DFT results

- GaN, doped with 10^17 cm⁻³ Mg, grown at 1050 °C with anion share 1: r2SCAN Fermi level at 300 K 0.211 eV
- yttrium indium fluoride (YInF$_{6}$) in Pmn2$_{1}$: r2SCAN+rVV10 electron band mass 0.62 m0